First-principles data

Within scalar-relativistic MP2, an isolated neutral Co–Sn atom pair (lowest-energy electronic solution found, head-on encounter, energy as E_CM) (remark: not checked against measurements; less sure, as one determinant describes the pair poorly; far from CCSD(T), as second order isn't enough) is found to have a distance of closest approach (at 1 eV) of 1.976 Å and a distance of closest approach (at 3 eV) of 1.677 Å.

Within scalar-relativistic MP2, an isolated neutral Zn–I atom pair (lowest-energy electronic solution found, head-on encounter, energy as E_CM) (remark: not checked against measurements) is found to have a distance of closest approach (at 1 eV) of 1.931 Å, a distance of closest approach (at 3 eV) of 1.822 Å, a distance of closest approach (at 10 eV) of 1.622 Å, a distance of closest approach (at 30 eV) of 1.386 Å, a distance of closest approach (at 100 eV) of 1.113 Å and a distance of closest approach (at 300 eV) of 0.884 Å.